Calculated properties

[r²SCAN+rVV10] KInThBr6 (space group P-31c): ⟨q_Bader⟩(K) = 0.86 e, ⟨q_Bader⟩(In) = 0.76 e, ⟨q_Bader⟩(Th) = 2.45 e, ⟨q_Bader⟩(Br) = -0.68 e